DFT results

H/Si(100)-(2×1) (1 ML, one H per dimer atom), Cl atom (bonded to Si of the surface) of reacted GeCl4 (split into Cl3Ge (on Si) and Cl (on Si)), areal coverage of 0.85 per square nanometer; HSE06 ΔSCF on r²SCAN+rVV10 geometries (remark: its lab check passed, but had no case like this; other products may be lower); Cl 2p3/2 binding energy (referenced to the vacuum level of the adsorbate-free surface, calibrated to one measured line) 203.83 eV
am-SiO2 with a surface concentration of 4.1 Si-CH3 moieties per nm², Cl atom (bonded to Hf; Cl-Hf 2.40 Å; one of 2 alike) of intact adsorbed HfCl4, areal coverage of 0.69 per square nanometer; r²SCAN ΔSCF on r²SCAN+rVV10 geometries (remark: its lab check passed, but had no case like this; one small patch, and a learned potential made the glass; at best metastable, as a reacted form is lower); Cl 2p3/2 binding energy (referenced to the vacuum level of the adsorbate-free surface, calibrated to one measured line) 203.19 eV
bare (0001)-oriented ruthenium surface, Cl atom (in Cl4Mo; bonded to Mo, and to Ru of the surface; one of 2 alike) of the adsorbed product of the step MoCl5 → MoCl4* + Cl*, areal coverage of 0.99 per square nanometer; r²SCAN ΔSCF on r²SCAN+rVV10 geometries (remark: its lab check passed, but had no case like this; the product may have lower forms); Cl 2p3/2 core-level binding energy (CLBE, Fermi-level reference, aligned to one measured peak) 198.54 eV
amorphous InGaZnO4 with 6.9 OH per nm², Cl atom (bonded to Ga of the surface; accepting an H bond from O) of reacted TaCl5 (split into Cl4Ta (on In and O) and Cl (on Ga)), coverage 0.86 per nm²; PBEsol ΔSCF on r²SCAN+rVV10 geometries (remark: its lab check passed, but had no case like this; one small patch, and a learned potential made the glass; the surface is metastable, as it has a lower form; other products may be lower); Cl 2p3/2 binding energy (referenced to the vacuum level of the adsorbate-free surface, calibrated to one measured line) 202.90 eV
bare TiN(100), Cl atom (bonded to Ti of the surface) of the adsorbed product of the step SiMe3Cl → SiMe3* + Cl*, coverage 0.86 per nm²; RPBE ΔSCF on r²SCAN+rVV10 geometries (remark: its lab check passed, but had no case like this; the product may have lower forms); Cl 2p3/2 core-level binding energy (CLBE, Fermi-level reference, aligned to one measured peak) 198.21 eV
bare RuAl(110), Cl atom (bonded to Al and 2 Ru of the surface) of reacted MoCl5 (split into Cl4Mo (on Al and Ru) and Cl (on Al and Ru)), coverage 1.00 per nm²; r²SCAN ΔSCF on r²SCAN+rVV10 geometries (remark: its lab check passed, but had no case like this; other products may be lower); Cl 2p3/2 core-level binding energy (CLBE, Fermi-level reference, aligned to one measured peak) 198.96 eV
hydroxylated bixbyite Y2O3(111) substrate with 3.1 × 10¹⁴ bridging OH groups/cm², Cl atom (in Cl3Hf; bonded to Hf, and to Y of the surface; accepting an H bond from O) of the adsorbed product of the step O-H* + HfCl4 → O-HfCl3* + HCl, areal coverage of 0.52 per square nanometer; PBEsol ΔSCF on r²SCAN+rVV10 geometries (remark: its lab check passed, but had no case like this; the product may have lower forms); Cl 2p3/2 binding energy (referenced to the vacuum level of the adsorbate-free surface, calibrated to one measured line) 202.20 eV
amorphous HfO2 with 6.7 OH per nm², Cl atom (in Cl4MoO; bonded to Mo, and to Hf of the surface) of reacted MoOCl4 (split into Cl3MoO (on O) and Cl (on Hf)), coverage 0.84 per nm²; HSE06 ΔSCF on r²SCAN+rVV10 geometries (remark: its lab check passed, but had no case like this; one small patch, and a learned potential made the glass; other products may be lower); Cl 2p3/2 binding energy (referenced to the vacuum level of the adsorbate-free surface, calibrated to one measured line) 202.88 eV
bare (111)-oriented copper surface, Cl atom (bonded to Zn, and to Cu of the surface; one of 2 alike) of intact adsorbed ZnCl2, areal coverage of 1.14 per square nanometer; RPBE ΔSCF on r²SCAN+rVV10 geometries (remark: its lab check passed, but had no case like this; at best metastable, as a reacted form is lower); Cl 2p3/2 core-level binding energy (CLBE, Fermi-level reference, aligned to one measured peak) 198.03 eV
bare (110)-oriented molybdenum surface, Cl atom (bonded to 3 Mo of the surface) of reacted HfCp2Cl2 (split into C10H9ClHf (on Mo), H (on Mo) and Cl (on Mo)), areal coverage of 0.89 per square nanometer; RPBE ΔSCF on r²SCAN+rVV10 geometries (remark: its lab check passed, but had no case like this; other products may be lower); Cl 2p3/2 core-level binding energy (CLBE, Fermi-level reference, aligned to one measured peak) 199.39 eV
bare NiSi(010), in the setting Pnma, whose b is the shortest axis, Cl atom (bonded to Ti, and to Si of the surface; one of 2 alike) of intact adsorbed TiCl4, coverage 0.89 per nm²; PBEsol ΔSCF on r²SCAN+rVV10 geometries (remark: its lab check passed, but had no case like this; the thin slab distorts; the surface is metastable, as it has a lower form; may be in another magnetic state; at best metastable, as a reacted form is lower); Cl 2p3/2 core-level binding energy (CLBE, Fermi-level reference, aligned to one measured peak) 199.29 eV
bare (111)-oriented iridium surface, Cl atom (bonded to Mo) of intact adsorbed MoCl5, areal coverage of 0.98 per square nanometer; RPBE ΔSCF on r²SCAN+rVV10 geometries (remark: its lab check passed, but had no case like this; may be in another magnetic state; a charge-transfer final state, so the main line may lie higher); Cl 2p3/2 core-level binding energy (CLBE, Fermi-level reference, aligned to one measured peak) 197.31 eV
bare α-Al2O3(0001), Cl atom (bonded to Ti, and to Al of the surface; Cl-Ti 2.47 Å, Cl-surface Al 2.27 Å) of intact adsorbed TiCl4, coverage 0.73 per nm²; PBEsol ΔSCF on r²SCAN+rVV10 geometries (remark: its lab check passed, but had no case like this; partly dissociated, with a bond stretched by over 18%); Cl 2p3/2 binding energy (referenced to the vacuum level of the adsorbate-free surface, calibrated to one measured line) 204.82 eV
bare β-Si3N4(0001), Cl atom (bonded to Si of the surface; Cl-surface Si 2.05 Å) of the adsorbed product of the step HfCl3* → HfCl2* + Cl* (earlier: HfCl4 dissociates at its bond to Cl), coverage 0.67 per nm²; HSE06 ΔSCF on r²SCAN+rVV10 geometries (remark: its lab check passed, but had no case like this; the surface is metastable, as it has a lower form; the product may have lower forms); Cl 2p3/2 binding energy (referenced to the vacuum level of the adsorbate-free surface, calibrated to one measured line) 203.85 eV
hydroxylated (001) face of anatase-phase TiO2 bearing 4.7 terminal OH groups per square nanometer, Cl atom (in Cl3Hf; bonded to Hf; Cl-Hf 2.34 Å) of the adsorbed product of the step O-H* + HfCl4 → O-HfCl3* + HCl, areal coverage of 0.78 per square nanometer; HSE06 ΔSCF on r²SCAN+rVV10 geometries (remark: its lab check passed, but had no case like this; the real surface's full reconstruction is left out; the product may have lower forms); Cl 2p3/2 binding energy (referenced to the vacuum level of the adsorbate-free surface, calibrated to one measured line) 204.58 eV
clean C54-TiSi2(001), Cl atom (bonded to Si, and to Ti of the surface; Cl-Si 2.45 Å, Cl-surface Ti 2.42 Å; one of 2 alike) of intact adsorbed Si2Cl6, areal coverage of 0.64 per square nanometer; RPBE ΔSCF on r²SCAN+rVV10 geometries (remark: its lab check passed, but had no case like this; the thin slab distorts; the surface is metastable, as it has a lower form; partly dissociated, with a bond stretched by over 18%; at best metastable, as a reacted form is lower; a bond of the surface opens); Cl 2p3/2 core-level binding energy (CLBE, Fermi-level reference, aligned to one measured peak) 198.87 eV